Within r²SCAN, NTi (Fm-3m) (fully relaxed (110)[001] shear deformation) is found to have a lowest phonon frequency on a small supercell's q-grid at shear strain γ = 21% (zone-center acoustic modes omitted, negative for an unstable mode) of 3.52 THz and a lowest phonon frequency on a small supercell's q-grid at shear strain γ = 28% (zone-center acoustic modes omitted, negative for an unstable mode) of 1.58 THz.